Crystal & Space group & Case & Method & Remark & Result \\
\hline
clean In$_{2}$O$_{3}$(111) surface of the bixbyite phase & - & top In atom (originally bonded to 5 O) carrying 3 Cl and 2 py (the surface has 3 H on its O atoms; py = pyridine), 1.78 nm² cell & r2SCAN+rVV10 & a state may be metastable & net Bader charge on the In atom 1.81 e; total Bader charge of the ligands -1.79 e; distance the In atom is displaced outwards 2.49 Å; minimum In-surface bond length 2.12 Å; number of bonds still linking the In atom to the surface 1 \\
hafnium zirconate & Cmmm & substitutional indium on the zirconium site ($\mathrm{In_{Zr}}$) & r2SCAN meta-GGA & - & Bader charge on In for defect charge state q = -1 2.03 e \\